Calculated properties

MoIr2Si2 in P-3m1
functional: hybrid DFT (HSE06)
remark: without LO-TO splitting
top optical phonon: 359 cm-1